Computed values

Sm18Si4As17 (P3m1) was studied in DFT (r2SCAN), where its density equals 6.84 g cm⁻³, its signed distance to the hull of all other phases (positive above) equals 26 meV/atom and its DOS at EF equals 0.11 per eV per atom.
Within r2SCAN+rVV10, AcCsTe2 (P63/mmc) is found to have a density of 5.60 g cm⁻³, a signed distance to the hull of all other phases (positive above) of -110 meV/atom and an energy of cohesion of 4.17 eV per atom.
KH2S3 (P1) was studied in r2SCAN+rVV10, where its density equals 1.86 g cm⁻³, its signed distance to the hull of all other phases (positive above) equals 15 meV/atom and its energy of cohesion equals 2.96 eV per atom.
Nb3SeS3 (P21/m) was studied in r2SCAN+rVV10, where its density equals 5.47 g cm⁻³, its signed distance to the hull of all other phases (positive above) equals -3 meV/atom, its energy of cohesion equals 5.86 eV per atom and its DOS at EF equals 0.42 per eV per atom.
SnRhNa (P4/nmm) was studied in DFT (r2SCAN), where its density equals 6.00 g cm⁻³, its signed distance to the hull of all other phases (positive above) equals -50 meV/atom, its energy of cohesion equals 3.68 eV per atom and its DOS at EF equals 0.20 per eV per atom.
Within DFT (r2SCAN), AlMgAg3SiO6 (P-6c2) is found to have a density of 6.23 g cm⁻³, a signed distance to the hull of all other phases (positive above) of 28 meV/atom and an energy of cohesion of 4.98 eV per atom.
Cd13Tl2Te16 (P-4m2) was studied in r2SCAN+rVV10, where its density equals 5.99 g cm⁻³, its signed distance to the hull of all other phases (positive above) equals 23 meV/atom and its energy of cohesion equals 2.45 eV per atom.
Within r2SCAN+rVV10, MoBi16Sb15Te48 (Cm) is found to have a density of 6.99 g cm⁻³, a signed distance to the hull of all other phases (positive above) of 12 meV/atom and an energy of cohesion of 2.81 eV per atom.
Al3Ca8 (P1) was studied in DFT (r2SCAN), where its density equals 1.89 g cm⁻³, its energy of cohesion equals 2.68 eV per atom and its DOS at EF equals 0.327 per eV per atom.
ZrYKO4 (Pmc21) was studied in DFT (r2SCAN), where its density equals 4.70 g cm⁻³, its signed distance to the hull of all other phases (positive above) equals 2 meV/atom and its energy of cohesion equals 6.51 eV per atom.
T′-phase CuLa2O4 was studied in r2SCAN+U, where its density equals 6.67 g cm⁻³ and its signed distance to the hull of all other phases (positive above) equals -20 meV/atom. Measurements on CuLa2O4 (Cmce) find a density of 7.03 g/cm³ (single crystal, annealed in N2).
Ga5FeY17GdO36 (Cm) was studied in DFT (r2SCAN), where its density equals 5.51 g cm⁻³, its signed distance to the hull of all other phases (positive above) equals 4 meV/atom and its energy of cohesion equals 6.68 eV per atom.
full-Heusler MnNi2Sb was studied in DFT (r2SCAN), where its density equals 8.91 g cm⁻³, its signed distance to the hull of all other phases (positive above) equals 109 meV/atom, its energy of cohesion equals 3.96 eV per atom and its DOS at EF equals 0.51 per eV per atom.
Within r2SCAN+rVV10, CsCuSiTe2S (C2221) is found to have a density of 4.59 g cm⁻³ and an energy of cohesion of 3.54 eV per atom.
Mo3SClF23 (P1) was studied in optB86b-vdW, where its density equals 3.12 g cm⁻³ and its signed distance to the hull of all other phases (positive above) equals 14 meV/atom.
Nb2Hg2O7 (Ima2) was studied in DFT (r2SCAN), where its density equals 8.02 g cm⁻³, its signed distance to the hull of all other phases (positive above) equals -13 meV/atom and its energy of cohesion equals 5.07 eV per atom.
Within DFT (r2SCAN), Ti11Si6Te2 (Cmce) is found to have a density of 5.11 g cm⁻³, a signed distance to the hull of all other phases (positive above) of 21 meV/atom, an energy of cohesion of 5.22 eV per atom and a DOS at EF of 0.59 per eV per atom.
NaBaAgSiO4 (P-42c) was studied in DFT (r2SCAN), where its density equals 5.21 g cm⁻³, its signed distance to the hull of all other phases (positive above) equals 64 meV/atom and its energy of cohesion equals 5.09 eV per atom.
LiTcP (P4/nmm) was studied in DFT-PBEsol, where its density equals 4.96 g cm⁻³, its signed distance to the hull of all other phases (positive above) equals 91 meV/atom and its DOS at EF equals 0.52 per eV per atom.
Within DFT (r2SCAN), Sc2SiSe (Cmcm) is found to have a density of 4.26 g cm⁻³, a signed distance to the hull of all other phases (positive above) of 4 meV/atom, an energy of cohesion of 5.18 eV per atom and a DOS at EF of 0.45 per eV per atom.
Ba7Ga6C36 (P-62m) was studied in r2SCAN+rVV10, where its density equals 4.06 g cm⁻³, its signed distance to the hull of all other phases (positive above) equals 19 meV/atom, its energy of cohesion equals 6.55 eV per atom and its DOS at EF equals 0.26 per eV per atom.
wurtzite ZnTe was studied in r2SCAN+rVV10, where its density equals 5.68 g cm⁻³, its signed distance to the hull of all other phases (positive above) equals 6 meV/atom and its energy of cohesion equals 2.60 eV per atom. In the lab, ZnTe (F-43m) shows a cohesive energy of 109 kcal/mol, or 2.36 eV per atom. In the lab, ZnTe (cubic, F-43m) shows a density of 5.67 g/cm³ (single crystal).
Within DFT (r2SCAN), Ti6Rb2O6N3 (P-31m) is found to have a density of 4.71 g cm⁻³, a signed distance to the hull of all other phases (positive above) of 30 meV/atom, an energy of cohesion of 6.11 eV per atom and a DOS at EF of 0.37 per eV per atom.
Mo2Cu2O7 (P-1) was studied in r2SCAN+U, where its density equals 5.33 g cm⁻³ and its signed distance to the hull of all other phases (positive above) equals 28 meV/atom.